Relaxed structures from a DFT study of the reaction N-H* + N-Ti(NMe2)3* → (N)2Ti(NMe2)2* + HNMe2 (later ligand exchange; following N-H* + Ti(NMe2)4 → N-Ti(NMe2)3* + HNMe2; the grafted Ti is bonded to one NH of the surface) on β-Si3N4(0001) with 6.0 NH2 and 6.0 NH per nm²

They can include metastable forms, forms that only their symmetry keeps from distorting, and reference structures, such as a clean host or a free molecule. Many lattices were held, and may come from another functional. Learned potentials proposed many of the starting structures, and made any amorphous part.

A slab (4 C, 55 H, 71 N, 45 Si and 1 Ti atoms), relaxed in r2SCAN+rVV10 with the first 60 atoms held:
176
Lattice="13.1581 0 0 -6.5791 11.3953 0 0 0 25" pbc="T T F"
H 10.907 0.976 6
H 6.859 1.361 6
H 1.971 1.461 6
H 4.328 4.775 6
H 0.28 5.159 6
H 8.55 5.26 6
H -2.251 8.573 6
H 6.859 8.958 6
H 1.971 9.058 6
H 4.546 1.866 6.36
H -0.657 2.727 6.36
H 9.269 3.005 6.359
H -2.033 5.664 6.36
H 5.922 6.525 6.36
H 2.689 6.803 6.359
H 4.546 9.463 6.36
H -0.657 10.323 6.36
H -3.89 10.602 6.359
N 8.772 0 7.197
Si 10.487 0.212 7.197
Si 7.731 1.379 7.197
Si 1.52 2.207 7.197
N -0.203 2.392 7.197
N 4.609 2.426 7.197
N 8.752 2.779 7.197
N 2.193 3.798 7.197
Si 3.908 4.011 7.197
Si 1.152 5.177 7.197
Si 8.099 6.006 7.197
N -1.97 6.225 7.197
N 6.376 6.191 7.197
N 2.173 6.577 7.197
N -4.386 7.597 7.197
Si -2.672 7.809 7.197
Si 7.731 8.975 7.197
Si 1.52 9.804 7.197
N -0.203 9.989 7.197
N 4.609 10.023 7.197
N -4.406 10.375 7.197
N 4.386 0 8.649
N 10.985 1.02 8.649
N 1.97 1.372 8.649
N 6.783 1.406 8.649
Si 5.059 1.591 8.649
Si -1.152 2.42 8.649
Si 9.251 3.586 8.649
N -2.193 3.799 8.649
N 4.406 4.818 8.649
N 0.203 5.205 8.649
N 8.549 5.171 8.649
Si -1.52 5.389 8.649
Si 5.427 6.218 8.649
Si 2.672 7.384 8.649
N 4.386 7.597 8.649
N -2.173 8.617 8.649
N 1.97 8.969 8.649
N 6.782 9.003 8.649
Si 5.059 9.188 8.649
Si -1.152 10.017 8.649
Si -3.908 11.183 8.649
Si 10.488 0.202 10.097
Si 7.737 1.392 10.1
Si 1.505 2.207 10.103
N -0.219 2.394 10.097
N 4.614 2.412 10.092
N 8.761 2.791 10.094
N 2.19 3.798 10.131
Si 3.91 3.998 10.1
Si 1.158 5.19 10.104
Si 8.084 6.004 10.101
N -1.96 6.212 10.094
N 6.359 6.185 10.095
N 2.18 6.592 10.098
N -4.384 7.593 10.126
Si -2.665 7.795 10.101
Si 7.744 8.984 10.096
Si 1.504 9.802 10.107
N -0.221 9.985 10.098
N 4.617 10.014 10.085
N -4.398 10.39 10.094
N 2.19 11.394 10.14
N 10.977 1.022 11.543
N 6.79 1.421 11.548
N 6.799 8.999 11.541
Si 5.083 9.175 11.53
N 1.942 1.376 11.561
Si 5.067 1.586 11.554
Si -1.162 2.415 11.558
Si 9.251 3.602 11.554
N -2.19 3.804 11.648
N 4.397 4.804 11.554
N 0.215 5.221 11.559
N 8.531 5.171 11.554
Si -1.503 5.39 11.557
Si 5.412 6.2 11.555
Si 2.665 7.4 11.565
N 4.386 7.594 11.646
N -2.175 8.597 11.556
N 1.953 8.973 11.563
Si -1.167 9.998 11.561
Si -3.918 11.198 11.56
N -2.196 11.391 11.652
N 4.532 2.454 12.922
N 8.76 2.718 12.93
N 6.417 6.205 12.937
N -2.018 6.253 12.938
N -0.166 9.986 12.95
N 4.59 10.069 12.886
N -4.417 10.318 12.938
Si 10.493 0.242 13
Si 7.701 1.379 13.018
Si 1.516 2.205 13.028
N -0.187 2.381 12.961
Si 3.874 4.026 13.013
Si 1.132 5.175 13.031
Si 8.113 6 13.018
N 2.157 6.548 12.959
Si -2.688 7.821 13.02
Si 7.716 8.952 13.01
Si 1.526 9.782 13.039
N 8.758 -0.001 13.189
N 2.169 3.801 13.181
N 8.766 7.59 13.178
H 4.121 1.818 13.607
H -2.423 5.616 13.625
H 6.081 6.89 13.615
H 4.298 9.435 13.625
H -3.662 10.271 13.624
H -0.498 10.671 13.633
H 9.478 2.7 13.652
H -0.537 3.03 13.666
H 2.907 6.502 13.651
N 6.677 1.326 14.387
N 2.098 1.379 14.43
N 4.323 4.924 14.422
N 0.128 5.095 14.435
N 8.671 5.167 14.427
N -2.257 8.723 14.43
N 6.71 8.859 14.411
H 5.999 2.068 14.485
H 5.308 5.126 14.54
H 1.784 0.426 14.564
N 10.677 0.81 14.604
H 8.334 4.225 14.577
H -0.517 5.859 14.582
H -1.277 8.925 14.572
N 2.121 9.263 14.56
H 6.066 9.611 14.61
H 2.048 8.305 14.881
H 11.588 1.077 14.963
H 7.202 8.58 15.249
H 7.152 1.088 15.257
H 2.034 1.913 15.287
H 3.912 4.58 15.28
H 0.633 4.875 15.285
H 8.621 5.713 15.277
H -2.701 8.407 15.282
Ti 2.899 10.836 15.451
H 6.004 11.249 16.325
H 0.128 10.081 16.46
N 4.242 10.158 16.644
N 8.186 0.146 16.693
C 5.562 10.561 17.05
H 6.24 9.697 17.145
C 0.398 10.889 17.144
H 6.129 0.198 17.183
H 9.524 1.68 17.2
H 2.652 8.923 17.277
H 4.26 8.227 17.51
C 3.687 9.168 17.546
C 8.589 1.236 17.556
H 7.829 2.035 17.577
H 5.548 11.061 18.034
H 0.515 10.467 18.156
H 8.741 0.9 18.595
H 3.683 9.521 18.59
